Simulation summary

Ga8NAs4Sb3 (P3m1); DFT (PBEsol); formation energy: -0.09 eV per atom
PbCdTe2 (Cm); DFT-LDA; formation energy: -0.32 eV per atom
orthorhombic Gd2Ru3Ga9 (Cmcm, #63); PBE+U; formation energy: -0.51 eV per atom
Mg2AgCd (Fm-3m); DFT (PBEsol); formation energy: -0.18 eV per atom
Zn2VAsO7 (C2/m); DFT (PBEsol); formation energy: -1.73 eV per atom
NaInV2O6 (C2/c); PBE+U; formation energy: -2.18 eV per atom
antiperovskite Sc3AlC; r2SCAN meta-GGA (remark: doubtful: it includes the strain energy of another functional's geometry); formation energy: -0.74 eV per atom
monoclinic GeSO3 (P2_1/m, #11); DFT (PBEsol); formation energy: -1.15 eV per atom
rhombohedral Sc3InGaN5 (R3m, #160); DFT-LDA; formation energy: -1.40 eV per atom
α-PbO2-type tin dioxide; RPBE (remark: doubtful: it includes the strain energy of another functional's geometry); formation energy: -1.33 eV per atom [observed: SnO2 (tetragonal, P42/mnm): formation enthalpy -580.7 kJ/mol (298 K)]
hexagonal Zn2Sc2O5 (P6_3/mmc, #194); revPBE (remark: doubtful: it includes the strain energy of another functional's geometry); formation energy: -2.49 eV per atom
hexagonal Nb4C3Al (P6_3/mmc, #194); DFT (PBEsol); formation energy: -0.66 eV per atom
trigonal Rb2BaMgP2O8 (P-3m1, #164); DFT-LDA (remark: doubtful: it includes the strain energy of another functional's geometry); formation energy: -2.82 eV per atom
GeHfO3 (Pm-3m); DFT (PBE); formation energy: -2.09 eV per atom
tetragonal BaPbSn2O6 (I4mm, #107); DFT-LDA (remark: doubtful: it includes the strain energy of another functional's geometry); formation energy: -2.13 eV per atom
c-hafnium oxide; DFT (PBEsol); formation energy: -3.62 eV per atom [observed: HfO2 (phase not stated): formation enthalpy -1113 kJ/mol (298 K)]